First-principles data

nitrogen-vacancy–chlorine complex near the interface of Si3N4-capped polar Al0.25Ga0.75N, in the Al0.25Ga0.75N layer, 1.4 Å from its metal-polar (0001) boundary with Si3N4 (interface 1)
functional: DFT (r2SCAN)
remark: one site in one model; shallow levels aren't counted
stable charge state across the Al0.25Ga0.75N band gap: 2 e